First-principles data

crystal, system, theory, remark, areal interface-plus-field energy relative to the polar capacitor [J m-2]
short-circuited TaN(111)/ZrO2(001)/TaN(111) capacitor with Ta-terminated electrodes and monoclinic P21/c ZrO2, "8 cation planes thick, clamped to the polar phase's lattice, twofold axis a along the polar phase's long axis, rock-salt TaN strained to fit the film, abrupt single-domain model", LDA on r2SCAN+rVV10 geometries, not checked against measurements; a band edge may be pinned at the Fermi level; an electrode reconstructed in the reference capacitor, 0.04